First-principles data

MgAuO2 in Cmmm, no. 65 by r2SCAN+SOC (remark: The undoped crystal's own electrons and holes change the coefficient by 10 μV/K or more up to 10²⁰ per cm³ at 300 K, up to 10²⁰ at 600 K and up to 10²¹ at 900 K, and the second set's often at heavier doping and lower temperature too. Those values, of which some even have their sign reversed, hang on the overlap, and on giving electrons and holes the same relaxation time. r2SCAN can close a real gap. HSE06 gives these bands a gap of 0.37 eV) => undoped a-axis Seebeck coefficient at 300 K 25 μV K⁻¹, undoped a-axis Seebeck coefficient at 600 K 51 μV K⁻¹, undoped a-axis Seebeck coefficient at 900 K 72 μV K⁻¹, thermopower S (undoped, b direction, 300 K) -119 μV K⁻¹, thermopower S (undoped, b direction, 600 K) -110 μV K⁻¹, thermopower S (undoped, b direction, 900 K) -105 μV K⁻¹
CeH2CP2O6 in C2/m by r2SCAN+U => frequency of the strongest IR mode 1053 cm^-1, IR intensity of the most intense mode 3058 km/mol, ΣI_IR 9555 km/mol, maximum polar-mode LO frequency ω_LO 3081 cm^-1
Ag2HgSnTeSe3 in Cm by r2SCAN+rVV10 (remark: without LO-TO splitting) => highest Γ-point phonon frequency 229 cm^-1
Ag5VS4F2 in Amm2, no. 38, p-type conduction by r2SCAN+SOC (remark: The undoped crystal's own electrons and holes change the coefficient by 10 μV/K or more up to 10¹⁹ per cm³ at 600 K and up to 10²⁰ at 900 K, and the second set's often at heavier doping and lower temperature too. Those values hang on the gap, and on giving electrons and holes the same relaxation time. r2SCAN usually makes a gap too narrow. HSE06 gives these bands a gap of 1.10 eV) => peak τ-scaled power factor σS²/τ at 300 K 19 ×10¹⁰ W/(m K² s), peak τ-scaled power factor σS²/τ at 600 K 39 ×10¹⁰ W/(m K² s), peak τ-scaled power factor σS²/τ at 900 K 56 ×10¹⁰ W/(m K² s)
rhombohedral Ca3SiO5 in R3m by DFT (r2SCAN) => static relative permittivity 13
Bi2MnRuO8 in Cmmm, no. 65, at 600 kelvin by r2SCAN+U => 50% quantile of the κ_L-weighted phonon frequency distribution 66 cm^-1, 90% quantile of the κ_L-weighted phonon frequency distribution 193 cm^-1
TlBe2(BO3)F2 in R32, no. 155 by DFT (r2SCAN) (remark: signs depend on the cell's orientation) => electronic EO coefficient r11^el -0.40 pm/V, electronic EO coefficient r41^el 0.00 pm/V
CuMnF6 in R-3 by r2SCAN+U (remark: has imaginary modes) => min. phonon freq. (imag. as negative) -68 cm^-1, maximum phonon frequency 705 cm^-1
BaSrHfSnO6 in F-43m, no. 216 by DFT (r2SCAN) => average electronic dielectric constant 4.05
Ruddlesden-Popper Ba2ZrO4 in I4/mmm, holes by r2SCAN+SOC => Seebeck coefficient at 600 K and a carrier concentration of 1e+18 cm⁻³ 789 μV K⁻¹, Seebeck coefficient at 600 K and a carrier concentration of 1e+19 cm⁻³ 591 μV K⁻¹, Seebeck coefficient at 600 K and a carrier concentration of 1e+20 cm⁻³ 393 μV K⁻¹, Seebeck coefficient at 600 K and a carrier concentration of 1e+21 cm⁻³ 200 μV K⁻¹
SrCr2F6 in C2/m, no. 12, at 300 kelvin by r2SCAN+U => phonon frequency at 50% of cumulative κ_lat (grain size 100 nm) 55 cm^-1, phonon frequency at 90% of cumulative κ_lat (grain size 100 nm) 254 cm^-1
PaTiI6 in P-31m by r2SCAN+U+rVV10 => F_vib(50 K) 14 meV per atom, F_vib(100 K) 4 meV per atom, F_vib(200 K) -31 meV per atom, F_vib(298 K) -78 meV per atom, F_vib(600 K) -266 meV per atom, F_vib(1000 K) -577 meV per atom
Ba2Zr3O8 in C2/m, no. 12, at 600 kelvin by DFT (r2SCAN) => median phonon mean free path for heat conduction 21 nm, median speed of heat-carrying phonons 2.7 km s⁻¹, median lifetime of heat-carrying phonons 6.8 ps
InSnO2F in P4mm, no. 99 by DFT (r2SCAN) (remark: signs depend on the cell's orientation) => d33 (SHG) -12.6 pm/V, d31 (SHG) -0.45 pm/V
Ba2ZnF6 in Cmce, no. 64, p-type conduction by r2SCAN+SOC (remark: The holes are so heavy that they may hop rather than move in bands, which the calculation assumes) => Seebeck coefficient at 600 K and a carrier concentration of 1e+18 cm⁻³ 831 μV K⁻¹, Seebeck coefficient at 600 K and a carrier concentration of 1e+19 cm⁻³ 633 μV K⁻¹, Seebeck coefficient at 600 K and a carrier concentration of 1e+20 cm⁻³ 434 μV K⁻¹, Seebeck coefficient at 600 K and a carrier concentration of 1e+21 cm⁻³ 233 μV K⁻¹
delta-TaON, electrons in the conduction band by HSE06+SOC => peak τ-scaled power factor σS²/τ at 300 K 4.1 ×10¹⁰ W/(m K² s), peak τ-scaled power factor σS²/τ at 600 K 11 ×10¹⁰ W/(m K² s), peak τ-scaled power factor σS²/τ at 900 K 19 ×10¹⁰ W/(m K² s)
SrMgBiF in P4/nmm, no. 129, p-type conduction by r2SCAN+SOC (remark: The undoped crystal's own electrons and holes change the coefficient by 10 μV/K or more up to 10¹⁸ per cm³ at 900 K, and the second set's often at heavier doping and lower temperature too. Those values hang on the gap, and on giving electrons and holes the same relaxation time. r2SCAN usually makes a gap too narrow. HSE06 gives these bands a gap of 0.78 eV) => Seebeck coefficient at 900 K and a carrier concentration of 1e+18 cm⁻³ 306 μV K⁻¹, Seebeck coefficient at 900 K and a carrier concentration of 1e+19 cm⁻³ 404 μV K⁻¹, Seebeck coefficient at 900 K and a carrier concentration of 1e+20 cm⁻³ 228 μV K⁻¹, Seebeck coefficient at 900 K and a carrier concentration of 1e+21 cm⁻³ 108 μV K⁻¹
Gd3Si2O6Cl5 in C2/m, no. 12 by DFT (r2SCAN) (remark: has imaginary modes) => min. phonon freq. (imag. as negative) -99 cm^-1, maximum phonon frequency 1138 cm^-1, highest LO phonon frequency at Γ 1137 cm^-1
Ta2Te in P4/nmm, no. 129 by r2SCAN+rVV10 => mean vibrational wavenumber of the Ta sublattice 129 cm^-1, mean vibrational wavenumber of the Te sublattice 119 cm^-1
bradleyite (Na3Mg(CO3)(PO4)) by DFT (r2SCAN) => axial strain ε_a (%) at a volume strain of 1% 0.46, percent change in lattice parameter b per 1% change in volume 0.38, percent c-axis strain at 1% volumetric strain 0.15
BaMg2Ge2 in I4/mmm, no. 139, p-type conduction by HSE06+SOC => Seebeck coefficient at 600 K and a carrier concentration of 1e+18 cm⁻³ -4 μV K⁻¹, Seebeck coefficient at 600 K and a carrier concentration of 1e+19 cm⁻³ -4 μV K⁻¹, Seebeck coefficient at 600 K and a carrier concentration of 1e+20 cm⁻³ 1 μV K⁻¹, Seebeck coefficient at 600 K and a carrier concentration of 1e+21 cm⁻³ 24 μV K⁻¹
Gd2Ge2O7 in P4_12_12, no. 92 by r2SCAN and HSE06 => static relative permittivity 11
lucabindiite (KAs4O6Cl), electrons in the conduction band by r2SCAN+SOC => largest ratio of power factor to scattering time at 300 K with a thermopower of at least 100 μV/K in magnitude 14 ×10¹⁰ W/(m K² s)
Cs2V2O6·H2O in Pbcm, no. 57 by DFT (r2SCAN) => one-dimensional rms displacement of Cs atoms at 0 K 0.052 Å, one-dimensional rms displacement of V atoms at 0 K 0.048 Å, one-dimensional rms displacement of O atoms at 0 K 0.077 Å, one-dimensional rms displacement of H atoms at 0 K 0.147 Å